Computed values

Mo(N(CH3)2)2 adsorbed on Mo(110) by rev-vdW-DF2 -> shortest bond from adsorbate Mo to surface Mo 2.45 Å, shortest bond from adsorbate N to surface Mo 2.20 Å, Mo-N bond length within the adsorbate 2.14 Å, C-N bond length within the adsorbate 1.48 Å